Computed values

Compound & Symmetry & System & Theory & Remark & Result \\
\hline
Pb$_{2}$SnSSe$_{2}$ & P$\bar{3}$m1 & - & r2SCAN+rVV10 & doubtful: the gap is so narrow that the bands may be inverted & effective mass of electrons 0.12 m₀ \\
VMoPt12Pd2 & I4/mmm & - & LDA & - & theoretical band gap 0.00 eV \\
B3N2P & I-4m2 & (100) surface, 8.3 Å film & HSE06 & - & theoretical min. direct gap 2.220 eV \\
auricupride (AuCu$_{3}$) & - & silver incorporated on the gold sublattice (Ag$_{\mathrm{Au}}$), substituted fraction x = 1/8 & PBEsol & - & electronic DOS in a window of about ±0.4 eV centered on the Fermi energy 0.297 states/eV per atom \\